{"formula": "InSbO4", "sg": "I41/amd", "xc": "MS2", "volume [Å³/atom]": 14}
{"formula": "Be2ZnCdSe4 (beryllium zinc cadmium selenide)", "sg": "#82", "xc": "PBEsol", "remark": "without LO-TO splitting", "highest zone-center phonon frequency [cm-1]": 515}